compound; space group; case; theory; length of the most stretched Cd–Se bond at 0% tensile strain [Å]; length of the most stretched Cd–Se bond at 1% tensile strain [Å]; length of the most stretched Cd–Se bond at 2.5% tensile strain [Å]; length of the most stretched Cd–Se bond at 5% tensile strain [Å]; length of the most stretched Cd–Se bond at 7.5% tensile strain [Å]; length of the most stretched Cd–Se bond at 10% tensile strain [Å]
CdSe; No. 216; tensile loading in the [100] direction, uniaxial stress state; r2SCAN; 2.654; 2.656; 2.658; 2.664; 2.670; 2.678